DFT results

- cubic YGaF6 in Fm-3m, no. 225: HISS calculated energy gap 10.20 eV
- tetragonal tin monosulfide (SnS) in P4/nmm, no. 129, (001) surface plane, 11.8 Å thick: hybrid DFT (HSE06) calculated energy gap 1.44 eV; vs experiment: bulk SnS (orthorhombic, Pnma): band gap 1.08 eV (single crystal, 300 K, indirect, optical absorption)
- CuCoSnSe4 in Imma: PBEsol+DMFT calculated energy gap 0.00 eV
- tetragonal HfPd4In3(100) in I4/mmm, no. 139, 11.6 Å thick: HISS calculated energy gap 0.00 eV